Computed values

According to PBE, Na2AlInSi4O12 (C2) has a polycrystalline P-wave velocity of 7.160 km/s, a S-wave velocity of the polycrystalline material of 4.085 km/s and a Debye characteristic temperature from elastic data of 603.4 K.
At the r2SCAN level, the (001) surface of Mg2ZnSi2 (P2/c) (16.7 Å film) shows a computed bandgap energy of 0.00 eV.
According to LDA, the (100) surface plane of H4 K2 Pt1 (No. 139) (14.2-Å-thick slab) has a CBM depth below vacuum of 2.68 eV.
At the rev-vdW-DF2 level, Ge2 S5 Sc2 (No. 164) shows a cell volume per atom of 20.6 A^3/atom.
According to HSE06@PBE, the (110) surface plane of orthorhombic tridymite (silicon dioxide) (No. 20) (13.2-Å-thick slab) has a computed bandgap energy of 3.51 eV. Experiment gives bulk SiO2 (phase not stated) a band gap of 9.0 eV (indirect).
At the LDA level, the (010) surface plane of Pb1 S2 Zn1 (No. 8) (7.5-Å-thick slab) (remark: doubtful: it includes the strain energy of another functional's geometry) shows a surface energy γ of 0.07 J m-2.
According to LDA, the (11-20) surface of AlInN2 (R-3m) (4.6 Å film) has a mean NN distance of 2.064 Å, a slab thickness between the outermost nuclei of 3.358 Å and a minimum distance between any two atoms of 1.973 Å.
According to LDA, a sheet of Ge1 Pb1 Te2 Tl2 (No. 160) (2-layer stack) has a mean density of states in a window of roughly ±0.2 eV centred on E_F of 0.085 states/eV per atom.
At the PBE level, Ni1 Ru1 Ta4 (No. 97) shows a unit cell dimension a of 6.254 Å, a unit-cell parameter c of 5.067 Å, a theoretical density of 14.80 g cm⁻³, a mean NN distance of 2.627 Å and a minimum distance between any two atoms of 2.534 Å.
At the PBEsol level, a (110) film of titania (ca. 8 Å thick, outermost oxygen exchanged for sulfur) (remark: doubtful) shows a mean density of states in a window of roughly ±0.2 eV centred on E_F of 0.201 states/eV per atom.
According to r2SCAN, niobium mononitride (No. 164) has a unit cell dimension a of 2.925 Å and a unit-cell parameter c of 5.849 Å.
At the MACE-MPA-0+D3(BJ) (machine-learned potential) level, Bi substituting for Hg in CdHgZn2Se2S2 (Pm) (1 in 4) shows a substitutional energy of 0.55 eV.
At the PBEsol level, titanium-site cobalt in Na1 O2 Ti1 (No. 160) (on 1 of 7 sublattice sites) shows a substitutional energy of 3.46 eV.
At the rSCAN level, Co1 Ni3 Si8 (No. 12) shows a mean density of states in a window of roughly ±0.4 eV centred on E_F of 0.183 states/eV per atom.
At the PBE level, neutral antisite iron on the palladium sublattice in Fe2 Ni2 Pd1 Pt3 (No. 65) (vs. pure elements, 32 atoms/cell) shows an E_form of -0.05 eV.
At the r2SCAN level, Hf1 S4 Sn1 (No. 74) shows a hole conductivity effective mass (directional harmonic mean) of 0.738 m_e.